First-principles data

compound & system & theory & remark & result \\
\hline
monoclinic hafnium oxide & fluorine dopant on an oxygen site, charge +1, on the O site with 3 Hf at 2.04 to 2.14 Å, atom: O with 4 Hf at 2.10 to 2.29 Å, 4.2 Å from the defect & r²SCAN & - & QTAIM atomic charge of O in the ground state -1.34 e; Bader charge difference Δq of O (defective minus pristine crystal) 0.01 e \\
hydroxylated α-cristobalite SiO2(101) (single silanols, 4.9 OH/nm²) & O atom (in C6H21HfN3O4Ta; bonded to H and Ta; donating an H bond to O; one of 3 alike) of the adsorbed product of the step Ta-O-H* + Hf(NMe2)4 → Ta-O-Hf(NMe2)3* + HNMe2 (earlier: TaCl5 binds at O-H and loses Cl as HCl, then H2O replaces the grafted group's Cl with OH, releasing HCl (four times)), surface concentration Γ = 0.61 nm⁻² & r²SCAN on r²SCAN+rVV10 geometries & the product may have lower forms & Q_Bader of O (ground state) -1.22 e; Bader charge on O in the core-hole state, including the charge of the hole -0.83 e; extra electrons in the adsorbate's Bader volumes with the core hole relative to the ground state (overestimate of charge transfer) 0.16; full span of initial-state O 1s XPS shifts within the set of like atoms (highest − lowest) 0.09 eV \\